Computed values

When gaseous GeN (name: germanium mononitride) is calculated with ωB97M-V//ωB97X-D3(BJ), the N 2p weight in the excess-electron MO of the relaxed anion is 64 %, the Ge 4p weight in the excess-electron MO of the relaxed anion is 30 % and the root-mean-square radius of the excess electron's orbital at the optimized anion geometry is 1.5 Å.
When gaseous NHtBu (name: tert-butylaminyl radical) is calculated with ωB97M-V//ωB97X-D3(BJ), the N 2p weight in the excess-electron MO of the relaxed anion is 85 %, the C 2p weight in the excess-electron MO of the relaxed anion is 6 % and the root-mean-square radius of the excess electron's orbital at the optimized anion geometry is 1.5 Å.
When gaseous Mo(MeCp)(CO)2(NO) (name: dicarbonyl(methylcyclopentadienyl)(nitrosyl)molybdenum) is calculated with ωB97M-V//ωB97X-D3(BJ), the N 2p weight in the excess-electron MO of the relaxed anion is 38 %, the O 2p weight in the excess-electron MO of the relaxed anion is 29 %, the Mo 4d weight in the excess-electron MO of the relaxed anion is 14 %, the C 2p weight in the excess-electron MO of the relaxed anion is 14 % and the root-mean-square radius of the excess electron's orbital at the optimized anion geometry is 2.0 Å.
When gaseous CuCp(N2) (name: (cyclopentadienyl)(dinitrogen)copper) is calculated with ωB97M-V//ωB97X-D3(BJ) (remark: the ion is at best metastable), the N 2p weight in the excess-electron MO of the relaxed anion is 84 %, the Cu 4s weight in the excess-electron MO of the relaxed anion is 7 %, the share of the attached electron's orbital in the relaxed anion not accounted for by the isolated atoms' occupied shells is 6 % and the root-mean-square radius of the excess electron's orbital at the optimized anion geometry is 1.7 Å.